First-principles data

With r2SCAN+D3(BJ), we obtain for CaGeAs2O8 (space group C2/m) a direction-averaged hole mass mh (harmonic mean) of 1.943 m_0.

Calculations on intermetallic CuRh3 (space group P4/mmm) with PET-OMat-S (machine-learned potential) yield an elastic stiffness c44 of 137.2 GPa, a ν (Hill average) of 0.286, an aggregate compressional wave velocity VP of 5.550 km s⁻¹, a vt (polycrystal) of 3.037 km s⁻¹ and a θD from the mean sound velocity of 422.6 K.

With PET-OMAD-S (machine-learned potential), we obtain for barium gold arsenide (Ba2AuAs) (space group R3m) an E_f of -0.82 eV/atom.

With DFT-r2SCAN, we obtain for Ga5Al2SbAs6 (space group R3m) an average volume per atom of 23.6 Å³ per atom.

Calculations on calcium aluminum sulfide (CaAl2S4) (space group R-3m) (sheared by +3% between the [1-100] and [0001] axes) with vdW-DF3-opt2 yield a frequency of the lowest Γ-point optical mode (negative values denote imaginary frequencies) of 53.55 cm⁻¹.

With DFT (LDA), we obtain for HfZr2Se5S (space group Cm) (remark: doubtful: it includes the strain energy of another functional's geometry) an E_f of -1.39 eV/atom.

Calculations on copper mercury indium telluride (CuHg2InTe4) (space group Cm) (biaxial ε∥ = +2.4%, (010) plane) with DFT-PBEsol yield a frequency of the lowest Γ-point optical mode (negative values denote imaginary frequencies) of 22.29 cm⁻¹.

With OFR2, we obtain for fluorite-type PtAl2 (space group Fm-3m) (under uniaxial strain of -3.6% in the [001] direction, other dimensions fixed) a DOS near EF (about ±0.2 eV) of 0.386 states/eV per atom, a mean Fermi speed of 9.898 10⁵ m/s, a strain energy of 14.11 meV per atom and a uniaxial stress (+ tensile, − compressive) of -7.500 GPa.

Calculations on ordered Ta0.5Nb0.5Bi (space group Pmm2) with N12 yield a frequency of the lowest Γ-point optical mode (negative values denote imaginary frequencies) of 44.77 cm⁻¹.

Calculations on intermetallic TaV2Ga (space group P4/mmm) with DFT-PBEsol yield an elastic stiffness c13 of 120.0 GPa, an elastic stiffness c33 of 300.8 GPa, an elastic stiffness c44 of 86.34 GPa, a direction-averaged Drude plasma frequency of 3.351 eV, a Drude ħω_p (ab-plane component) of 3.217 eV and a c-axis Drude plasma frequency of 3.605 eV.

With DFT-PBEsol, we obtain for ordered Ga0.625Sc0.375N (space group P3m1) (with the lattice vectors of Ga5Al3N8) (remark: without LO-TO splitting) a highest Γ-point phonon frequency of 819 cm⁻¹.

With SevenNet-l3i5 (machine-learned potential), we obtain for Y2ScInN4 (space group Cmmm) (-3% uniaxial strain along [010]) a frequency of the lowest Γ-point optical mode (negative values denote imaginary frequencies) of 92.17 cm⁻¹.

With DFT-PBEsol, we obtain for TaNb2HfN4 (space group Pmm2) (on the lattice of TaNb2VN4) a bulk resistivity at room temperature of 19.1 μΩ·cm.

Calculations on GaSBr (space group C2/m) (on the lattice of AlSBr) with BEEF-vdW (remark: without LO-TO splitting) yield a highest Γ-point phonon frequency of 350 cm⁻¹.

With DFT-HSE06, we obtain for BaLaPd2Ga2 (space group P-3m1) a DOS near EF (about ±0.2 eV) of 0.580 states/eV per atom.

With DFT-r2SCAN, we obtain for SrOF (space group C2/m) an average volume per atom of 15.7 Å³ per atom.